{"compound": "Bi3B5O12", "space_group": "Pnma, no. 62", "method": "HSE06", "mean conduction-band effective mass parallel to the layers from HSE06 [m₀]": 1.671}